IrRu4 [Cm], uniaxial strain ∥ [010]: +1.5% by PBEsol => longest distance from Ir to its first shell of neighbours 2.740 Å, mean transverse strain -0.345 %
NiCo5Ir2 [C2/m], uniaxial strain ∥ [100]: -0.8% by PBEsol => longest distance from Ir to its first shell of neighbours 2.576 Å, mean transverse strain 0.198 %
IrCaS2O [Cmcm] by r²SCAN => longest distance from Ir to its first shell of neighbours 2.347 Å
MnIr [C2/m], +1.5% biaxial strain parallel to (001) by PBEsol => longest distance from Ir to its first shell of neighbours 2.723 Å, strain normal to the (001) plane -0.643 %
AlCuIr [C2/m], pressure: 8 GPa by r²SCAN => longest distance from Ir to its first shell of neighbours 2.980 Å, change in volume -3.622 %
Na2IrO3 [C2/m], +1.2% uniaxial strain along [010] by PBEsol => longest distance from Ir to its first shell of neighbours 2.045 Å, mean transverse strain -0.361 %
NiIrGe2 [Pmn21], +1% biaxial strain parallel to (001) by PBE => longest distance from Ir to its first shell of neighbours 3.026 Å, strain normal to the (001) plane -1.129 %
NiCoIrMo [Pmmm] by PBEsol => longest distance from Ir to its first shell of neighbours 2.612 Å
PtSn4-type Sn4Ir by r²SCAN => longest distance from Ir to its first shell of neighbours 2.764 Å
Ni7IrSi8 [Cm], +3% biaxial strain parallel to (001) by PBEsol => longest distance from Ir to its first shell of neighbours 2.785 Å, strain normal to the (001) plane -3.101 %
Al8Cu3Ir [C222], +3% biaxial strain parallel to (010) by r²SCAN => longest distance from Ir to its first shell of neighbours 2.612 Å, strain normal to the (010) plane -2.701 %
Ni2PtIrSi4 [Pm], +2% biaxial strain parallel to (100) by PBE => longest distance from Ir to its first shell of neighbours 2.933 Å, strain normal to the (100) plane -1.648 %
Ni3IrSi4 [Cc], uniaxial strain ∥ [001]: -0.8% by r²SCAN => longest distance from Ir to its first shell of neighbours 2.450 Å, mean transverse strain 0.209 %
PtIr3 [Cmmm] by PBE => longest distance from Ir to its first shell of neighbours 2.764 Å
Ir2FeMoB2 [Pmn21], +2% biaxial strain parallel to (010) by PBEsol => longest distance from Ir to its first shell of neighbours 2.237 Å, strain normal to the (010) plane -2.598 %
Rh3Ir3HfAs4 [Amm2], +1% biaxial strain parallel to (100) by PBE (remark: doubtful) => longest distance from Ir to its first shell of neighbours 2.952 Å